LAK ΔSCF on r2SCAN geometries run on a-InGaZnO4 (cooling rate 3 K/ps), metal atom (of those within 4 Å) whose 1s level changes most at interstitial H (charge +1) (remark: not checked against measurements; a learned potential made the glass; some sites include a lasting rearrangement of the glass) finished: site-to-site variation (1σ) in the Ga 2p core-level shift across the 8 sites where the atom in question is Ga = 0.31 eV, site-to-site variation (1σ) in the In 3d core-level shift across the 18 sites where the atom in question is In = 0.24 eV